Simulation summary

We ran DFT (r2SCAN) on P substituting for N (site 3 of 6) in Sc4In3AlN8 (Pmm2) (1 in 16) and found that its calculated widest gap near the Fermi level is 0.428 eV and its calculated gap between filled and empty levels is 0.428 eV.

When CuIrS2 (P21/m) is calculated with hybrid DFT (HSE06) (remark: doubtful), the calculated widest gap near the Fermi level is 2.036 eV and the calculated gap between filled and empty levels is 2.036 eV.